Simulation summary

Compound & Symmetry & Functional & Result \\
\hline
monoclinic PtCu$_{2}$Sn$_{8}$ & C2/m, monoclinic & DFT-r2SCAN & orbital-resolved DOS at E$_{F}$ for Pt 5d (eV⁻¹ per Pt atom) 0.14; orbital-resolved DOS at E$_{F}$ for Cu 3d (eV⁻¹ per Cu atom) 0.073; orbital-resolved DOS at E$_{F}$ for Sn 5s (eV⁻¹ per Sn atom) 0.054; orbital-resolved DOS at E$_{F}$ for Sn 5p (eV⁻¹ per Sn atom) 0.31 \\
orthorhombic YAg$_{2}$Al$_{5}$ & Immm, orthorhombic & DFT-r2SCAN & orbital-resolved DOS at E$_{F}$ for Y 4d (eV⁻¹ per Y atom) 0.49; orbital-resolved DOS at E$_{F}$ for Ag 4d (eV⁻¹ per Ag atom) 0.043; orbital-resolved DOS at E$_{F}$ for Al 3p (eV⁻¹ per Al atom) 0.20 \\
Nb4SiC2As & P-6m2 & DFT-r2SCAN & orbital-resolved DOS at E$_{F}$ for Nb 4d (eV⁻¹ per Nb atom) 0.45; orbital-resolved DOS at E$_{F}$ for Si 3p (eV⁻¹ per Si atom) 0.21; orbital-resolved DOS at E$_{F}$ for C 2p (eV⁻¹ per C atom) 0.079; orbital-resolved DOS at E$_{F}$ for As 4s (eV⁻¹ per As atom) 0.018; orbital-resolved DOS at E$_{F}$ for As 4p (eV⁻¹ per As atom) 0.12 \\
tetragonal Ca$_{5}$In$_{2}$As & I4/mcm, tetragonal & DFT-r2SCAN & orbital-resolved DOS at E$_{F}$ for Ca 3d (eV⁻¹ per Ca atom) 0.31; orbital-resolved DOS at E$_{F}$ for In 5s (eV⁻¹ per In atom) 0.022; orbital-resolved DOS at E$_{F}$ for In 5p (eV⁻¹ per In atom) 0.76; orbital-resolved DOS at E$_{F}$ for As 4s (eV⁻¹ per As atom) 0.003; orbital-resolved DOS at E$_{F}$ for As 4p (eV⁻¹ per As atom) 0.22 \\
Zr5Au3 & P63/mcm & DFT-r2SCAN & orbital-resolved DOS at E$_{F}$ for Zr 4d (eV⁻¹ per Zr atom) 1.12; orbital-resolved DOS at E$_{F}$ for Au 5d (eV⁻¹ per Au atom) 0.16 \\
monoclinic Zn$_{5}$Ga$_{6}$ & C2/m, monoclinic & DFT-r2SCAN & orbital-resolved DOS at E$_{F}$ for Zn 3d (eV⁻¹ per Zn atom) 0.009; orbital-resolved DOS at E$_{F}$ for Ga 4s (eV⁻¹ per Ga atom) 0.071; orbital-resolved DOS at E$_{F}$ for Ga 4p (eV⁻¹ per Ga atom) 0.28 \\
orthorhombic BaAg$_{3}$Al$_{5}$ & Cmcm, orthorhombic & DFT-r2SCAN & orbital-resolved DOS at E$_{F}$ for Ba 5d (eV⁻¹ per Ba atom) 0.49; orbital-resolved DOS at E$_{F}$ for Ag 4d (eV⁻¹ per Ag atom) 0.054; orbital-resolved DOS at E$_{F}$ for Al 3p (eV⁻¹ per Al atom) 0.32 \\
orthorhombic Sr$_{2}$GdO$_{4}$ & Pbam, orthorhombic & DFT-r2SCAN & orbital-resolved DOS at E$_{F}$ for Sr 4d (eV⁻¹ per Sr atom) 0.028; orbital-resolved DOS at E$_{F}$ for Gd 5d (eV⁻¹ per Gd atom) 0.010; orbital-resolved DOS at E$_{F}$ for Gd 4f (eV⁻¹ per Gd atom) 0.19; orbital-resolved DOS at E$_{F}$ for O 2p (eV⁻¹ per O atom) 0.45 \\
Ba2InGe & Amm2 & DFT-r2SCAN & orbital-resolved DOS at E$_{F}$ for Ba 5d (eV⁻¹ per Ba atom) 0.44; orbital-resolved DOS at E$_{F}$ for In 5s (eV⁻¹ per In atom) 0.014; orbital-resolved DOS at E$_{F}$ for In 5p (eV⁻¹ per In atom) 0.62; orbital-resolved DOS at E$_{F}$ for Ge 4s (eV⁻¹ per Ge atom) 0.003; orbital-resolved DOS at E$_{F}$ for Ge 4p (eV⁻¹ per Ge atom) 0.17 \\
Zr3AlO & Cmcm & DFT-r2SCAN & orbital-resolved DOS at E$_{F}$ for Zr 4d (eV⁻¹ per Zr atom) 0.67; orbital-resolved DOS at E$_{F}$ for Al 3p (eV⁻¹ per Al atom) 0.18; orbital-resolved DOS at E$_{F}$ for O 2p (eV⁻¹ per O atom) 0.060 \\
Ta2NbW & P4/mmm & DFT-r2SCAN & orbital-resolved DOS at E$_{F}$ for Ta 5d (eV⁻¹ per Ta atom) 0.84; orbital-resolved DOS at E$_{F}$ for Nb 4d (eV⁻¹ per Nb atom) 1.07; orbital-resolved DOS at E$_{F}$ for W 5d (eV⁻¹ per W atom) 0.91 \\
Ca2IrGa6 & C2/m & DFT-r2SCAN & orbital-resolved DOS at E$_{F}$ for Ca 3d (eV⁻¹ per Ca atom) 0.19; orbital-resolved DOS at E$_{F}$ for Ir 5d (eV⁻¹ per Ir atom) 0.30; orbital-resolved DOS at E$_{F}$ for Ga 4s (eV⁻¹ per Ga atom) 0.027; orbital-resolved DOS at E$_{F}$ for Ga 4p (eV⁻¹ per Ga atom) 0.23 \\